compound & symmetry & case & theory & remark & result \\
\hline
Zn$_4$N & Pm$\bar{3}$m & - & SevenNet-0 (machine-learned potential) & - & polycrystalline longitudinal sound velocity 3.332 km/s; transverse wave speed c$_T$ in a polycrystalline solid 1.204 km/s; Debye temperature from elastic wave velocities 171.5 K \\
IrPt$_2$Cu$_3$ & Pmmm & - & DFT-HSE06 & - & Debye temperature from elastic wave velocities 304.2 K \\
CdAg$_3$ & Pm$\bar{3}$m & - & DFT-HSE06 & - & volume 18 Å^3/atom \\
BiHf$_5$N$_4$ & C2/m & lattice parameters set to ScHf$_5$N$_4$ values & DFT-PBEsol & - & electronic density of states near the Fermi level (within about 0.2 eV) 0.425 states/eV per atom \\
Co$_2$Al$_3$ & I4/mmm & - & DFT-PBEsol & - & a-axis lattice constant 2.929 Å; c-axis lattice parameter 14.11 Å; density ρ 5.454 g/cc; average nearest-neighbor distance ⟨d$_{NN}$⟩ 2.433 Å; shortest Al–neighbor distance in the first coordination shell 2.412 Å; longest Al–neighbour distance in the first coordination sphere 2.963 Å \\
Sc$_2$FeCo$_3$ & R$\bar{3}$m & biaxially strained by +1.6% in the (0001) plane, cell otherwise fixed & DFT-PBEsol & doubtful & total magnetic moment per atom 0.7 μB per atom \\
Pb3Cl4Br2 & P-3m1 & - & GLLB-SC & doubtful & directionally averaged hole effective mass (harmonic mean) 1.990 mₑ \\
TaCoNiGa & P4/nmm & - & DFT-HSE06 & - & total magnetic moment per atom 0.4 μB per atom \\
wolframite-type InVO$_4$ & P2/c & -1% biaxial strain parallel to (100) & DFT-r2SCAN & - & calculated min. direct gap 2.046 eV \\
CoRhAu & P4/nmm & - & PBEsol+SOC & - & electronic density of states near the Fermi level (within about 0.2 eV) 1.318 states/eV per atom; largest on-site spin moment 1.701 Bohr magnetons; largest magnitude of the atomic orbital moment μ$_L$ 0.062 Bohr magnetons \\
ScZr$_4$TiGe$_4$ & P4/m & lattice parameters set to ScZr$_4$TiSi$_4$ values & HISS+SOC & - & electronic density of states near the Fermi level (within about 0.2 eV) 0.530 states/eV per atom \\
Cd$_2$MgSe$_2$Te & P3m1 & - & DFT-HSE06 & - & lowest photon energy hν with α ≥ 10 μm⁻¹ 3.121 eV; optical reflectance for 589 nm light 19.93 %; n at 589 nm 2.602; extinction coefficient at 589 nm 0.160; n at 193 nm 1.959; extinction coefficient at 193 nm 1.841 \\